Simulation summary

r²SCAN+rVV10 predicts that the reaction O-H* + MoCl5 → O-MoCl4* + HCl at a full inhibitor layer of ethanol (bound by EtOH + OH* → C2H5O* + H2O; 4.7 per nm²), less one molecule per cell, on amorphous Ta$_{2}$O$_{5}$ film surface with an areal OH density of 4.7/nm² (1.27 nm² supercell) (remark: not checked against measurements; a surface atom is drawn up, over an unknown barrier; one patch of a glass that a learned potential made; the slab has a lower form; the top may be a constrained point on the way into the layer) has a transition-state energy (relative to the separated reactants) of -0.16 eV and a shift of the transition-state energy by the inhibitor (inhibited less uninhibited surface, each at its best site) of 1.99 eV.
r²SCAN+rVV10 predicts that the reaction MoF6 → MoF5* + F* on clean Pt(111) surface (1.07 nm² supercell) (remark: this method missed its lab check on barriers; a higher saddle may lie on the way; its electronic state is in doubt) has a transition-state energy (relative to the separated reactants) of 0.24 eV.
r²SCAN+rVV10 predicts that the reaction [C4H9S]* + Ru(dmbd)(CO)3 → [C4H9S]Ru(dmbd)(CO)2* + CO (Ru(dmbd)(CO)3 = tricarbonyl(2,3-dimethylbutadiene)ruthenium) at a full inhibitor layer of butanethiol (bound by BuSH → C4H9S* + ½ H2; 6.1 per nm²), less one molecule per cell, on clean Cu(111) surface (1.48 nm² supercell) (remark: not checked against measurements; a higher saddle may lie on the way; a spectator ligand has slipped on or left its metal) has a transition-state energy (relative to the separated reactants) of 2.52 eV and an activation barrier (from the adsorbed state) of 3.13 eV.
rev-vdW-DF2//r²SCAN+rVV10 predicts that the reaction O-H* + RuO4 → O-RuO3(OH)* at a full inhibitor layer of (dimethylamino)trimethylsilane (bound by SiMe3(NMe2) + H* → SiC3H9* + C2H7N; 2.8 per nm²) on amorphous SiO2 with 4.1 OH per nm² (1.45 nm² cell) (remark: not checked against measurements; one patch of a glass that a learned potential made; the slab has a lower form) has a transition-state energy (relative to the separated reactants) of 1.67 eV, an activation barrier (from the adsorbed state) of 1.86 eV, a shift of the transition-state energy by the inhibitor (inhibited less uninhibited surface, each at its best site) of 0.96 eV and a reaction energy (from the separated reactants to the adsorbed products) of 1.49 eV.
r²SCAN on r²SCAN+rVV10 geometries gives the reaction Si-O + H2O → Si-OH + H-O of one molecule with one Si-O bond in organosilica glass (SiCOH) with Si:CH3 = 3:2 (model composition Si$_{27}$C$_{18}$O$_{45}$H$_{54}$) (lowest among the bonds of this kind examined) (remark: barely checked against measurements; the glass is a bond-switching model; probably about 0.2 eV too low, to judge by coupled cluster on molecules) a transition-state energy (relative to the free gas and the empty glass) of 1.02 eV.
r²SCAN+rVV10 gives the reaction Si-O + HCl → Si-Cl + H-O of one molecule with one Si-O bond in low-k organosilicate glass (SiCOH) with a 1:3 CH3:Si ratio (Si$_{30}$C$_{10}$O$_{55}$H$_{30}$ supercell) (for one representative 1.63 Å Si–O bond, attacked Si coordinated by 3 O and 1 C, leaving O by 2 Si, Si–O–Si angle 144°) (remark: barely checked against measurements; the glass is a bond-switching model; probably about 0.2 eV too low, to judge by coupled cluster on molecules; the highest of 2 saddles) a transition-state energy (relative to the free gas and the empty glass) of 1.66 eV and an activation barrier (from the molecule's lowest state beside the bond) of 1.37 eV.
r²SCAN on r²SCAN+rVV10 geometries predicts that the reaction Si-O + HF → Si-F + H-O of one molecule with one Si-O bond in amorphous SiOCN with 11% H (modelled as Si40O40N18C10H14) (lowest found in a search over such bonds) (remark: barely checked against measurements; the glass is a bond-switching model; probably about 0.2 eV too low, to judge by coupled cluster on molecules) has a transition-state energy (relative to the free gas and the empty glass) of 0.25 eV.
r²SCAN+rVV10 gives the reaction Hf(NMe2)4 → HfC8H24N4(H)* (in which the surface's O-H bond parts, with what it took from the surface in brackets; Hf(NMe2)4 = tetrakis(dimethylamido)hafnium) at a full inhibitor layer of methoxytrimethylsilane (bound by SiMe3(OMe) + H* → SiC3H9* + CH4O; 2.5 per nm²) on amorphous HfO2 with 6.7 OH per nm² (1.19 nm² cell) (remark: not checked against measurements; an unconfirmed saddle; one patch of a glass that a learned potential made) a transition-state energy (relative to the separated reactants) of -0.59 eV, an activation barrier (from the adsorbed state) of 0.30 eV and a shift of the transition-state energy by the inhibitor (inhibited less uninhibited surface, each at its best site) of 1.86 eV.
r²SCAN+rVV10 gives the reaction RuO4 → RuO4* (in which the surface's Si-N bond parts) at a full inhibitor layer of hexafluoroacetylacetone (enol) (bound by Hhfac + NH2* → C5HO2F6* + NH3; 1.7 per nm²) on a-Si$_{3}$N$_{4}$ with 4.3 NH$_{2}$/nm² and 4.3 NH/nm² (1.16 nm² supercell) (remark: not checked against measurements; a structure isn't fully relaxed; from a constrained structure, not a true saddle; its edge-sharing tetrahedra may be unusually reactive; one patch of a glass that a learned potential made; the slab has a lower form) a transition-state energy (relative to the separated reactants) of 2.38 eV, an activation barrier (from the adsorbed state) of 2.87 eV and a shift of the transition-state energy by the inhibitor (inhibited less uninhibited surface, each at its best site) of 1.98 eV.
r²SCAN+rVV10 gives the reaction O-H* + Hf(NMe2)4 → O-Hf(NMe2)3* + HNMe2 (Hf(NMe2)4 = tetrakis(dimethylamido)hafnium) on hydroxylated wurtzite ZnO(0001), with 5.6 bridging OH per nm² (1.08 nm² cell) (remark: this method missed its lab check on barriers; crowded by its periodic images; the polar slab has an unscreened field) a transition-state energy (relative to the separated reactants) of -3.02 eV.
rev-vdW-DF2//r²SCAN+rVV10 predicts that the reaction O-H* + Hf(NMe2)4 → O-Hf(NMe2)3* + HNMe2 (Hf(NMe2)4 = tetrakis(dimethylamido)hafnium) at a full inhibitor layer of acetylacetone (enol) (bound by Hacac + OH* → C5H7O2* + H2O; 2.0 per nm²) on amorphous TiO$_{2}$ film surface with an areal OH density of 4.1/nm² (1.46 nm² supercell) (remark: not checked against measurements; one patch of a glass that a learned potential made) has a transition-state energy (relative to the separated reactants) of -0.18 eV, an activation barrier (from the adsorbed state) of 0.62 eV, a shift of the transition-state energy by the inhibitor (inhibited less uninhibited surface, each at its best site) of 1.59 eV, a reaction energy (from the separated reactants to the adsorbed products) of -1.58 eV and a reaction energy (from the separated reactants to the separated products) of -1.20 eV.
rev-vdW-DF2//r²SCAN+rVV10 predicts that the reaction O-H* + Ru(C6H6)(chd) → O-Ru(C6H6)(chd·H)* (Ru(C6H6)(chd) = (benzene)(1,3-cyclohexadiene)ruthenium) on amorphous Al2O3 with 7.2 OH per nm² (1.11 nm² cell) (remark: r2SCAN+rVV10 missed its lab check on barriers; a lower path may exist; one patch of a glass that a learned potential made; other bonds change too; the slab has a lower form) has a transition-state energy (relative to the separated reactants) of 0.08 eV.
r²SCAN+rVV10 gives the ligand transfer F* + AlCl(CH3)2 → CH3* + AlFCl(CH3), which hands CH3 to a top Al atom (originally bonded to 4 F and 2 O) on amorphous-phase AlOF (1.39 nm² surface cell) (remark: this method missed its lab check on barriers; a higher saddle may lie on the way; a lower path may exist; one site of one small amorphous model; the barrier may be largely the molecule's release from another site; the starting site has a lower form) a transition-state energy (relative to the separated reactants) of 0.21 eV, a reverse barrier (from the adsorbed products) of 2.15 eV and an overall barrier (largest rise from any state to a later one, desorption included) of 2.28 eV.
r²SCAN+rVV10 gives the reaction Si-N + HF → Si-F + H-N of one molecule with one Si-N bond in non-crystalline SiCN hydrogenated to 39 at.% H (cell formula Si$_{36}$N$_{22}$C$_{28}$H$_{54}$) (one scissile bond (1.76 Å, chosen for a low TS), attacked Si center bonded to 1 H, 1 N and 2 C, leaving-group N to 3 Si at 106° and 117° to the scissile bond) (remark: barely checked against measurements; the glass is a bond-switching model; probably about 0.2 eV too low, to judge by coupled cluster on molecules; the highest of 2 saddles) a transition-state energy (relative to the free gas and the empty glass) of -0.20 eV and an activation barrier (from the molecule's lowest state beside the bond) of 0.30 eV.
rev-vdW-DF2//r²SCAN+rVV10 gives the reaction Hf(OtBu)4 → C16H35HfO4* + H* (by C-H scission; Hf(OtBu)4 = tetrakis(tert-butoxo)hafnium) at a full inhibitor layer of acetylacetone (enol) (bound by Hacac → C5H7O2* + ½ H2; 2.5 per nm²), less one molecule per cell, on clean Ru(0001) surface (1.57 nm² supercell) (remark: not checked against measurements) a transition-state energy (relative to the separated reactants) of 0.08 eV, an activation barrier (from the adsorbed state) of 1.13 eV, a shift of the transition-state energy by the inhibitor (inhibited less uninhibited surface, each at its best site) of 1.62 eV and a reaction energy (from the separated reactants to the adsorbed products) of -0.71 eV.
rev-vdW-DF2//r²SCAN+rVV10 gives the reaction Ru(EtCp)2 → C14H17Ru* + H* (by C-H scission; Ru(EtCp)2 = bis(ethylcyclopentadienyl)ruthenium) at a full inhibitor layer of aniline (bound by aniline → C6H6N* + ½ H2; 2.0 per nm²), less one molecule per cell, on clean Co(0001) surface (1.47 nm² supercell) (remark: not checked against measurements; an unconfirmed saddle) a transition-state energy (relative to the separated reactants) of -0.58 eV, an activation barrier (from the adsorbed state) of 0.29 eV and a shift of the transition-state energy by the inhibitor (inhibited less uninhibited surface, each at its best site) of -0.20 eV.
PBE0-D3(BJ) on r²SCAN+rVV10 geometries gives the reaction Si-C + H2O → Si-OH + H-C of one molecule with one Si-C bond in hydrogen-free silicon oxycarbide glass with 9 atomic percent carbon (simulated as Si$_{42}$C$_{10}$O$_{64}$) (on average for 3 bonds taken as representative) (remark: barely checked against measurements; the glass is a bond-switching model; probably about 0.2 eV too low, to judge by coupled cluster on molecules) a transition-state energy (relative to the free gas and the empty glass) of 2.51 eV and an activation barrier (from the molecule's lowest state beside the bond) of 2.43 eV.
r²SCAN on r²SCAN+rVV10 geometries gives the reaction Si-N + NH3 → Si-NH2 + H-N of one molecule with one Si-N bond in amorphous phase of Si$_{2}$N$_{2}$O (attack at Si bearing 1 O and 3 N, on one 1.87 Å bond picked for its low-lying product, the leaving N shared by 3 Si at 89° and 153° to the bond) (remark: barely checked against measurements; a learned potential made the glass; probably about 0.2 eV too low, to judge by coupled cluster on molecules; the highest of 2 saddles) a transition-state energy (relative to the free gas and the empty glass) of 0.84 eV and an activation barrier (from the molecule's lowest state beside the bond) of 1.03 eV.
r²SCAN on r²SCAN+rVV10 geometries predicts that the reaction Si-C + NH3 → Si-NH2 + H-C of one molecule with one Si-C bond in OSG (SiCOH) with a Si-CH$_{2}$-Si to Si-O-Si ratio of 1:3 (Si$_{32}$C$_{16}$O$_{48}$H$_{32}$ cell) (lowest among the bonds of this kind examined) (remark: barely checked against measurements; the glass is a bond-switching model; probably about 0.2 eV too low, to judge by coupled cluster on molecules) has a transition-state energy (relative to the free gas and the empty glass) of 1.77 eV.
r²SCAN+rVV10 gives the reaction [C5HF6O2]* + Mo(CO)6 → [C5HF6O2]Mo(CO)5* + CO at a full inhibitor layer of hexafluoroacetylacetone (enol) (bound by Hhfac → C5HO2F6* + ½ H2; 2.6 per nm²) on clean Mo(110) surface (1.54 nm² supercell) (remark: not checked against measurements; a higher saddle may lie on the way; an unconfirmed saddle) a transition-state energy (relative to the separated reactants) of 3.03 eV and an activation barrier (from the adsorbed state) of 3.52 eV.
r²SCAN+rVV10 predicts that the reaction [C2H6N]* + Ru(PhEt)(Et-chd) → [C2H6N]Ru(PhEt)* + Et-chd (Ru(PhEt)(Et-chd) = (1-ethyl-1,4-cyclohexadiene)(ethylbenzene)ruthenium) at a full inhibitor layer of bis(dimethylamino)dimethylsilane (bound by SiMe2(NMe2)2 → SiC4H12N* + C2H6N*; 1.1 per nm²) on clean TiN(100) (1.78 nm² supercell) (remark: not checked against measurements; from a constrained structure, not a true saddle) has a transition-state energy (relative to the separated reactants) of 2.22 eV.
optB88-vdW//r²SCAN+rVV10 gives the reaction MoF6 → MoF5* + F* at a full inhibitor layer of bis(dimethylamino)dimethylsilane (bound by SiMe2(NMe2)2 → SiC4H12N* + C2H6N*; 1.3 per nm²), less one molecule per cell, on clean W(110) surface (1.48 nm² supercell) (remark: not checked against measurements; from a constrained structure, not a true saddle) a transition-state energy (relative to the separated reactants) of -3.79 eV and a shift of the transition-state energy by the inhibitor (inhibited less uninhibited surface, each at its best site) of -1.09 eV.
r²SCAN+rVV10 predicts that the reaction O-H* + MoO2Cl2 → O-MoO2Cl* + HCl at a full inhibitor layer of ethanol (bound by EtOH + OH* → C2H5O* + H2O; 3.4 per nm²), less one molecule per cell, on a-WO$_{3}$ with 4.1 OH/nm² (W native oxide model) (1.46 nm² supercell) (remark: not checked against measurements; from a constrained structure, not a true saddle; one patch of a glass that a learned potential made) has a transition-state energy (relative to the separated reactants) of -0.15 eV, an activation barrier (from the adsorbed state) of 0.62 eV and a shift of the transition-state energy by the inhibitor (inhibited less uninhibited surface, each at its best site) of 0.14 eV.
rev-vdW-DF2//r²SCAN+rVV10 predicts that the reaction [C2H5O]* + Ru(tmm)(CO)3 → [C2H5O]Ru(tmm)(CO)2* + CO (Ru(tmm)(CO)3 = tricarbonyl(trimethylenemethane)ruthenium) at a full inhibitor layer of ethanol (bound by EtOH + OH* → C2H5O* + H2O; 5.6 per nm²), less one molecule per cell, on Cu2O(100) with 5.6 bridging OH per nm² (a model of copper's native oxide) (1.43 nm² cell) (remark: not checked against measurements; a higher saddle may lie on the way; a surface atom is drawn up, over an unknown barrier; an unconfirmed saddle) has a transition-state energy (relative to the separated reactants) of 2.45 eV and an activation barrier (from the adsorbed state) of 3.00 eV.